- ordered ScAuSn<sub>0.5</sub>Ge<sub>0.5</sub> (space group #115): HSE06 (remark: doubtful: it includes the strain energy of another functional's geometry) ΔE<sub>mix</sub> vs. F-43m ScAuSn and F-43m ScAuGe 15.34 meV atom⁻¹
- ordered ScAuSn<sub>0.25</sub>Ge<sub>0.75</sub> (space group #215): HSE06 (remark: doubtful: it includes the strain energy of another functional's geometry) ΔE<sub>mix</sub> vs. F-43m ScAuSn and F-43m ScAuGe 11.36 meV atom⁻¹
- ordered ScAuSn<sub>0.75</sub>Ge<sub>0.25</sub> (space group #215): HSE12 (remark: doubtful: it includes the strain energy of another functional's geometry) ΔE<sub>mix</sub> vs. F-43m ScAuSn and F-43m ScAuGe 11.14 meV atom⁻¹